First-principles data

rhombohedral Co2AgAl4 in R3m, Pt_Co defect (3-fold site), on 1 of 8 sublattice sites; r2SCAN; mean density of states in a window of roughly ±0.4 eV centred on EF 0.459 states/eV per atom; degree of spin polarisation around EF -28.13 %; total spin moment ms of the cell 7.513 μB; largest on-site spin moment 1.535 μB